Computed values

oxygen segregated at the W(001)∥TiN(001) coincidence interface, A = 0.80 nm² per solute, coincidence lattice of 8:9 surface meshes, azimuthal rotation 45°, TiN strained by -0.2% and -0.2% by RPBE (remark: not checked against measurements; an idealized interface, with no sites tried inside the TiN) → segregation energy from an interstitial site in bulk W (negative if bound) (most stable site) -3.64 eV